Calculated properties

Formula  Symmetry  System  Functional  Remark  Result  expt.
MgCdSTe  No. 160  +1% biaxial strain in the (11-20) plane, other dimensions held  DFT (PBE)  -  lowest optical phonon frequency at Γ (imaginary shown as negative) 54.76 cm^-1  -
RbPbF3 (rubidium lead trifluoride)  No. 221  at 2 GPa  DFT (PBE)  doubtful  lowest optical phonon frequency at Γ (imaginary shown as negative) 59.29 cm^-1  -
CaCd2As2  No. 164  -  MACE-MPA-0 (machine-learned potential)  -  lowest optical phonon frequency at Γ (imaginary shown as negative) 60.73 cm^-1  -
NbMoCo6  No. 123  -  PET-OMat-S (machine-learned potential)  -  lowest optical phonon frequency at Γ (imaginary shown as negative) 145.8 cm^-1  -
SrCaTe2  R-3m  -  DFT-LDA  -  lowest optical phonon frequency at Γ (imaginary shown as negative) 91.69 cm^-1; direction-averaged optical dielectric constant 6.777; polarization-averaged long-wavelength refractive index 2.603; Δn (n_e − n_o) 0.006  -
CaF2-type cobalt disilicide  -  +1% biaxial strain in the (001) plane  PW91  -  lowest optical phonon frequency at Γ (imaginary shown as negative) 315.3 cm^-1  -
Ga3InAlN5  Cm  -  PET-OMAD-S+D3(BJ) (machine-learned potential)  -  lowest optical phonon frequency at Γ (imaginary shown as negative) 93.71 cm^-1  -
K4ZnP2  R-3m  -  PET-OMat-S (machine-learned potential)  -  lowest optical phonon frequency at Γ (imaginary shown as negative) 51.80 cm^-1  -
Mg2ZnO3  No. 139  -  DFT-LDA  -  lowest optical phonon frequency at Γ (imaginary shown as negative) 169.4 cm^-1  -
MgZnI4  No. 141  -  PET-MAD-S 1.6 (machine-learned potential)  -  lowest optical phonon frequency at Γ (imaginary shown as negative) -108.9 cm^-1  -
rhombohedral ScCuO2  -  +2.4% uniaxial strain along [0001]  DFT (PBEsol)  -  lowest optical phonon frequency at Γ (imaginary shown as negative) 136.5 cm^-1; direction-averaged optical dielectric constant 6.093; polarization-averaged long-wavelength refractive index 2.468; Δn (n_e − n_o) -0.147  -
TaGe2 (tantalum digermanide)  No. 139  +3% uniaxial strain along [100]  DFT (PBEsol)  -  lowest optical phonon frequency at Γ (imaginary shown as negative) 161.3 cm^-1  -
Heusler TaRu2Al  -  -  PET-OMat-S (machine-learned potential)  -  lowest optical phonon frequency at Γ (imaginary shown as negative) 168.5 cm^-1  -
NiSi2  Fm-3m  at 8 GPa  DFT (PBE)  -  lowest optical phonon frequency at Γ (imaginary shown as negative) 328.2 cm^-1  -
BaTiO3 (barium titanium oxide)  No. 221  on the lattice of SrTiO3  DFT (PBEsol)  -  lowest optical phonon frequency at Γ (imaginary shown as negative) 101.0 cm^-1; direction-averaged optical dielectric constant 6.701  unstrained BaTiO3 (P4mm): electronic permittivity = 5.76 (approximate, square of visible refractive index 2.4)
half-Heusler LuNiSb  No. 216  +3.6% biaxial strain in the (111) plane, other dimensions held  DFT (PBEsol)  -  lowest optical phonon frequency at Γ (imaginary shown as negative) 140.3 cm^-1  -
Sr2NiReO6  No. 225  -  SevenNet-l3i5 (machine-learned potential)  -  lowest optical phonon frequency at Γ (imaginary shown as negative) -117.0 cm^-1  -
RuPt2NiSi2  No. 166  -  PET-OMat-S (machine-learned potential)  -  lowest optical phonon frequency at Γ (imaginary shown as negative) 65.80 cm^-1  -
MgSiN2 (magnesium silicon nitride)  No. 156  -  vdW-DF-C09  -  lowest optical phonon frequency at Γ (imaginary shown as negative) 202.1 cm^-1  -
Al2AsSb  No. 160  +1.5% biaxial strain in the (0001) plane  DFT (PBE)  -  lowest optical phonon frequency at Γ (imaginary shown as negative) 60.84 cm^-1  -
GeTiO4  No. 113  -  DFT (PBE)  -  lowest optical phonon frequency at Γ (imaginary shown as negative) 20.20 cm^-1; direction-averaged optical dielectric constant 6.251; polarization-averaged long-wavelength refractive index 2.500  -
Al4TeSe2S  No. 156  -  PBE+D3(BJ)  -  lowest optical phonon frequency at Γ (imaginary shown as negative) 23.04 cm^-1  -
ZrS2 (zirconium disulphide)  -  isolated sheet, on the lattice of SnS2  PET-MAD-S 1.6 (machine-learned potential)  -  lowest optical phonon frequency at Γ (imaginary shown as negative) 168.1 cm^-1  -
NaPSeTe  R3m  -  PET-MAD-S 1.6 (machine-learned potential)  -  lowest optical phonon frequency at Γ (imaginary shown as negative) -85.22 cm^-1  -
Li5TaO5  C2/m  -  DFT (PBEsol)  -  lowest optical phonon frequency at Γ (imaginary shown as negative) 114.2 cm^-1  -
cubic zirconium oxide  -  at 4 GPa  DFT (PBE)  -  lowest optical phonon frequency at Γ (imaginary shown as negative) 235.3 cm^-1  -
In8PAs6Sb  No. 25  -  PET-OMAD-S (machine-learned potential)  -  lowest optical phonon frequency at Γ (imaginary shown as negative) 43.94 cm^-1  -
In3GaP4  Amm2  +2.25% shear strain between [100] and [010]  MACE-MPA-0 (machine-learned potential)  -  lowest optical phonon frequency at Γ (imaginary shown as negative) 57.87 cm^-1  -
In2AlP2Sb  No. 44  -  revPBE  -  lowest optical phonon frequency at Γ (imaginary shown as negative) 51.98 cm^-1  -
SnSi7  R3  at 6 GPa  GFN1-xTB (tight binding)  -  lowest optical phonon frequency at Γ (imaginary shown as negative) 52.27 cm^-1  -
Al4SbPAs2  No. 6  -3% biaxial strain in the (001) plane, other dimensions held  DFT (PBEsol)  -  lowest optical phonon frequency at Γ (imaginary shown as negative) 38.87 cm^-1  -
ZnGeN2  R3m  -  DFT (PBE)  -  lowest optical phonon frequency at Γ (imaginary shown as negative) 119.9 cm^-1  -